Calculated properties

With transition-state theory on optB88-vdW//r²SCAN+rVV10, we obtain for the reaction O-H* + MoO2Cl2 → O-MoO2Cl* + HCl at a full inhibitor layer of acetylacetone (enol) (bound by Hacac + OH* → C5H7O2* + H2O; 0.7 per nm²) on methylated amorphous SiO₂ with 2.8 × 10¹⁴ Si-CH₃/cm² and 1.4 × 10¹⁴ OH/cm² (SiOCH model) (1.45 nm² surface unit cell, gas-phase pressure of 10 Pa) (remark: not checked against measurements; one patch of a glass that a learned potential made; the slab may have a lower form; with estimated vibrations) a log₁₀ of the net reaction rate per surface site (s⁻¹) at 250 °C, side reactions ignored of -13.5, a log₁₀ of the net reaction rate per surface site (s⁻¹) at 400 °C, side reactions ignored of -10.6 and a log₁₀ of the net reaction rate per surface site (s⁻¹) at 550 °C, side reactions ignored of -8.6.